HSE06 ΔSCF gives a Si atom (bonded to 1 H at 1.48 Å and 4 O at 1.70 to 1.78 Å; bonded to the added H; 4.1 Å into the amorphous SiO2 from the interface) at interstitial H (charge -1; 4.5 Å into the amorphous SiO2 from the interface) in a stack of a-Al₂O₃/a-SiO₂ stack (remark: atoms' shifts narrowly missed their lab check; one small model of the interface; the frozen core made Si's shifts 12% too large in test molecules) a ΔE_B(Si 2p) referenced to the average line position inside the a-SiO₂ layer without the defect of -2.45 eV.